DFT results

HfTaAg (No. 129), (101) facet, 12.8 Å thick film; HSE06; work function Φ 3.95 eV
V2MnRu3 (No. 123), (101) facet, 11.3 Å thick film; r2SCAN (remark: not the ground state; doubtful); work function Φ 3.90 eV
Ag2HfCl6, Pb_Ag in a sheet, site fraction 1/8; BEEF-vdW; work function Φ 4.21 eV
Nb3WSe8 (Cm), sheet, 1 layer; HISS; work function Φ 5.75 eV
BaZrIr (No. 129), (100) facet, 11.7 Å thick film; r2SCAN; work function Φ 2.75 eV
Ta2W3 (No. 166), (0001) facet, 13.9 Å thick film; r2SCAN; work function Φ 3.96 eV
Ti2Ni2Ga (No. 127), (101) facet, 9.6 Å thick film; r2SCAN; work function Φ 3.62 eV
BaInSb (No. 62), (100) facet, 8.2 Å thick film; PBEsol; work function Φ 3.44 eV
Ta4Mn (No. 87), (110) facet, 5.1 Å thick film; MGGAC; work function Φ 4.37 eV
La2YRhPd2Sn3 (No. 38), (010) facet, 19.6 Å thick film; r2SCAN; work function Φ 2.61 eV
CaY2Cu (No. 123), (110) facet, 9.9 Å thick film; HSEsol+SOC; work function Φ 2.98 eV
NbW, (111) surface slab, ~7 Å thick, outermost Nb replaced by Mo; HLE17; work function Φ 4.51 eV
Ti3Ga, (111) surface slab, approximately 9 Å thick; vdW-DF-cx; work function Φ 3.98 eV
MgRuNiAl (No. 216), (110) facet, 12.6 Å thick film; r2SCAN; work function Φ 4.38 eV
Sr4S3 (No. 166), (10-11) facet, 10.9 Å thick film; HSE06; work function Φ 3.43 eV
V2CGe (P63/mmc), (11-20) surface, 4.5 Å film; PBEsol; work function Φ 4.23 eV
W2Mo3S2Se8, Ta substituting for W (next to 6 Se) in a sheet, 16.7% Ta; r²SCAN+D3(BJ)-ATM; work function Φ 5.59 eV
NbS2, P substituting for S in a sheet, 1 in 24; PBEsol; work function Φ 5.41 eV
AgSn2Bi (No. 63), (001) facet, 17.1 Å thick film; GAM; work function Φ 3.89 eV
W2S3Te, Nb_W (next to 5 S and 1 Te) in a sheet, site fraction 1/12; r²SCAN+rVV10 (remark: doubtful); work function Φ 5.92 eV
Pt8Ge (No. 139), (100) facet, 12.4 Å thick film; r2SCAN; work function Φ 5.10 eV
Ba2Pt2Al (No. 166), (10-10) facet, 6.3 Å thick film; PBEsol; work function Φ 2.91 eV
Cu2AsCl (P3m1), (11-20) surface, 6.6 Å film; r2SCAN; work function Φ 5.36 eV
CoNi3 (No. 166), (10-10) facet, 4.2 Å thick film; HSE06 (remark: doubtful: the cells may be in different spin or electronic states, so their differences needn't come from the stated change); work function Φ 4.29 eV
MgCu4P2, (001) film, about 9 Å thick (on the ordered crystal's own axes); HSE06 (remark: doubtful: this k-mesh is coarse for a metal); work function Φ 5.06 eV
Y3Ag8, (001) film, about 11 Å thick ({210} on the underlying cubic axes), with Li for the outermost Ag; PBEsol; work function Φ 3.20 eV
TiV6Mn2 (C2/m), (100) surface, 17.6 Å film; r²SCAN+rVV10; work function Φ 4.23 eV
ZrBrCl (No. 160), 2D sheet, 4-layer; rVV10 (remark: doubtful); work function Φ 4.37 eV
InGeTe3, P_Te in a sheet, 16.7% P substitution; PBEsol (remark: doubtful); work function Φ 5.21 eV
Co2AlSi, (110) film, about 8 Å thick (on the ordered crystal's own axes); PBEsol; work function Φ 5.01 eV
CoPt3Ni3, (010) surface slab, ~7 Å thick, indexed on the ordered crystal's axes, outermost Pt replaced by Au; HSE06; work function Φ 4.69 eV
ScHfGe4 (No. 38), (010) facet, 7.6 Å thick film; r²SCAN+SOC; work function Φ 4.50 eV